formula, symmetry, theory, remark, result
indium vanadium oxide InVO3, "I2_12_12_1, #24", r2SCAN+U, the magnetic order is undecided, maximum on-site magnetic moment 1.56 μB; saturation magnetic polarisation Js 0.40 T; energy of the lowest non-ferromagnetic order relative to the ferromagnetic state -1 meV per magnetic atom
cobalt hydride Co9H7, "P-31m, #162", r2SCAN, -, maximum on-site magnetic moment 1.66 μB; saturation magnetic polarisation Js 0.57 T; absolute DOS spin polarization at EF 70 %; energy of the lowest non-ferromagnetic order relative to the ferromagnetic state -11 meV per magnetic atom
CLi4Mn4N2S, "P4/mmm, #123", r2SCAN, -, maximum on-site magnetic moment 3.41 μB; saturation magnetic polarisation Js 0.00 T; energy of the lowest non-ferromagnetic order relative to the ferromagnetic state -450.4 meV per magnetic atom
iron titanium oxide Fe8Ti3O18, "Cm, #8", r2SCAN+U, -, maximum on-site magnetic moment 3.92 μB; saturation magnetic polarisation Js 0.00 T; energy of the lowest non-ferromagnetic order relative to the ferromagnetic state -195 meV per magnetic atom
CrGaGeS5, "P1, #1", r2SCAN+rVV10, the magnetic order is undecided, maximum on-site magnetic moment 2.78 μB; saturation magnetic polarisation Js 0.21 T; energy of the lowest non-ferromagnetic order relative to the ferromagnetic state 0.0 meV per magnetic atom
copper nickel fluoride CuNiF7, "Imma, #74", r2SCAN, -, maximum on-site magnetic moment 1.13 μB; saturation magnetic polarisation Js 0.00 T; energy of the lowest non-ferromagnetic order relative to the ferromagnetic state -28 meV per magnetic atom
Os-Fe-Al compound Os2FeAl, "P-3m1, #164", r2SCAN, -, maximum on-site magnetic moment 2.78 μB; saturation magnetic polarisation Js 0.00 T; absolute DOS spin polarization at EF 0.00 %; energy of the lowest non-ferromagnetic order relative to the ferromagnetic state -54 meV per magnetic atom
S2SeTi2, "P-1, #2", r2SCAN+rVV10, the magnetic order is undecided, maximum on-site magnetic moment 0.08 μB; saturation magnetic polarisation Js 0.00 T; absolute DOS spin polarization at EF 7 %; energy of the lowest non-ferromagnetic order relative to the ferromagnetic state 0.0 meV per magnetic atom
iron aluminum antimonide FeAlSb, "I4/mmm, #139", r2SCAN+rVV10, -, maximum on-site magnetic moment 2.16 μB; saturation magnetic polarisation Js 0.00 T; absolute DOS spin polarization at EF 0.00 %; energy of the lowest non-ferromagnetic order relative to the ferromagnetic state -131 meV per magnetic atom
NiPdO3, C2/m, r2SCAN+U, -, maximum on-site magnetic moment 1.68 μB; saturation magnetic polarisation Js 0.00 T; energy of the lowest non-ferromagnetic order relative to the ferromagnetic state -18.8 meV per magnetic atom
Lu-V-Bi compound LuVBi2, "P3m1, #156", r2SCAN+rVV10, -, maximum on-site magnetic moment 1.42 μB; saturation magnetic polarisation Js 0.02 T; absolute DOS spin polarization at EF 10 %
vanadium selenide V3Se5, "C2/m, #12", r2SCAN+rVV10, -, maximum on-site magnetic moment 1.98 μB; saturation magnetic polarisation Js 0.36 T; absolute DOS spin polarization at EF 100 %; energy of the lowest non-ferromagnetic order relative to the ferromagnetic state 18 meV per magnetic atom